Simulation summary

Formula, Symmetry, System, expt., Functional, Remark, Result
CoNiSi4, P4/mmm, "(101) surface, 12.4 Å film", -, LDA, -, density of states within about 0.2 eV of the Fermi level 0.279 states/eV per atom
r-BN, R3m, "sheet, 1 layer", "BN (cubic, F-43m): electron affinity -0.3 eV", HSE06@PBE, -, electron affinity 1.0 eV
(11-20)-oriented CdHgSTe surface, P3m1, 6.6 Å film, -, HSE06, -, theoretical smallest direct gap 2.152 eV
(0 1 0)-oriented Ge2STe surface, Cm, 17.9 Å film, -, PBE, doubtful: it includes the strain energy of another functional's geometry, surface energy 0.2 J/m2
Ti2HfN3, I4/mmm, -, -, PET-MAD-S 1.6 (machine-learned potential), without LO-TO splitting, highest zone-center phonon 577 cm-1
Al2Mo3Ti3C4, P3m1, "Sn_Al (next to 6 Al and 6 Mo), 25% Sn", -, PBE, -, density of states within about 0.4 eV of the Fermi level 0.473 states/eV per atom
ZrHfN2, Pm, "V_N⁰ (site 1 of 6), 24-atom cell, from the pure elements", -, SevenNet-0 (machine-learned potential), -, formation energy 3.2 eV
Cd2CaP2, P-3m1, "As_P, 1 in 12", -, PBEsol, -, lattice constant a 4.256 Å; lattice constant c 6.942 Å; mean distance from the doped site to its 7 nearest neighbours 2.824 Å; change in volume per atom 0.684 %